Crystal & Symmetry & Case & Method & Remark & Surface formation energy [J/m2] \\
\hline
PdNi4Cu4 & I4/mmm & (001) surface, 7.1 Å film & DFT (PBEsol) & - & 2.18 \\
tetragonal TiNi$_2$Al$_5$(100) surface & I4/mmm, No. 139 & 3.9 Å film & DFT (PBEsol) & - & 1.96 \\
TaMo & I4/mmm & (110) surface, 14.4 Å film & BEEF-vdW & doubtful: it includes the strain energy of another functional's geometry & 3.37 \\
MoPt5 & Cmmm & (010) surface, 5.9 Å film & DFT (PBEsol) & - & 2.00 \\
Sc4PdGa3 & P4/mmm & (110) surface, 4.7 Å film & DFT (PBEsol) & - & 1.39 \\
orthorhombic Ti$_2$NbSn(010) surface & Cmcm, No. 63 & 9.6 Å film & MACE-MPA-0 (machine-learned potential) & - & 1.51 \\
La2NiGa10 & I4/mmm & (101) surface, 8.5 Å film & DFT (PBEsol) & - & 1.02 \\
monoclinic calcium triphosphide(110) surface & C2/m, No. 12 & 10.6 Å film & DFT (r2SCAN) & - & 0.92 \\
trigonal SrLaPt$_2$P$_2$(11$\bar{2}$0) surface & P$\bar{3}$m1, No. 164 & 4.1 Å film & HISS & doubtful: it includes the strain energy of another functional's geometry & 1.19 \\
rhombohedral Al$_5$PAsSb$_3$(11$\bar{2}$0) surface & R3m, No. 160 & 4.2 Å film & DFT (PBEsol) & - & 0.54 \\
Li2BaSrBi2 & P-3m1 & (11-20) surface, 7.4 Å film & DFT (PBEsol) & - & 0.66 \\
orthorhombic Ca$_2$SnS$_4$(100) surface & Pbam, No. 55 & 17.6 Å film & r2SCAN+D3(BJ) & - & 1.09 \\
tetragonal VTaNbC$_3$(110) surface & I4mm, No. 107 & 6.5 Å film & DFT (PBEsol) & - & 1.67 \\
monoclinic Pt$_4$CuSn(100) surface & C2/m, No. 12 & 6.6 Å film & HSE03+SOC & doubtful: it includes the strain energy of another functional's geometry & 1.43 \\
rhombohedral Ti$_4$TaRu$_3$Cu$_2$(11$\bar{2}$0) surface & R3m, No. 160 & 8.7 Å film & r2SCAN+rVV10 & - & 2.45 \\
hexagonal lanthanum oxysulphide(11$\bar{2}$0) surface & - & 6.0 Å film & PET-OMat-S (machine-learned potential) & - & 0.85 \\
tetragonal TbNiSb$_2$(100) surface & P4/nmm, No. 129 & 4.3 Å film & MACE-MPA-0 (machine-learned potential) & - & 0.69 \\
monoclinic Pb$_3$SnS$_4$(010) surface & P2$_1$/m, No. 11 & 8.3 Å film & SCAN+rVV10 & doubtful: it includes the strain energy of another functional's geometry & 0.31 \\
hexagonal Sc$_3$RhAl$_3$Sn$_2$(10$\bar{1}$0) surface & P$\bar{6}$2m, No. 189 & 6.0 Å film & SevenNet-0 (machine-learned potential) & - & 1.03 \\
orthorhombic nickel monogermanide(001) surface & Pnma, No. 62 & 11.5 Å film & DFT (r2SCAN) & - & 1.59 \\
hexagonal ScOsGe(10$\bar{1}$0) surface & P$\bar{6}$2m, No. 189 & 12.0 Å film & DFT (r2SCAN) & - & 2.25 \\
tetragonal HfZr$_3$CN$_3$(110) surface & P4mm, No. 99 & 11.4 Å film & r2SCAN+SOC & doubtful: it includes the strain energy of another functional's geometry & 1.62 \\
tetragonal TiTa$_2$NbC$_4$(100) surface & I$\bar{4}$m2, No. 119 & 6.6 Å film & r2SCAN+SOC & doubtful: it includes the strain energy of another functional's geometry & 1.64 \\
tetragonal Rh$_3$Al(100) surface & I4/mmm, No. 139 & 7.6 Å film & DFT (r2SCAN) & - & 2.43 \\